Task: estimate the DFT-PBEsol result for YInAl2 (space group P4/mmm).
Answer: phonon-limited electrical resistivity at room temperature in the lowest-resistivity direction 9.03 μΩ·cm, resistivity anisotropy ρ_max/ρ_min 1.24 and square-wire resistivity ρ (w = 8 nm, T = 300 K) 24.3 μΩ·cm

Task: estimate the DFT-PBEsol result for SrEuTi2O5 (space group P4/mmm).
Answer: PBEsol (∂P/∂T)_V at room temperature 4.82 MPa/K and mismatch in average coefficient of linear thermal expansion (CLTE) between 300 and 1000 K against a reference of 11 × 10⁻⁶/K (PBEsol) 2.1 ×10⁻⁶ K⁻¹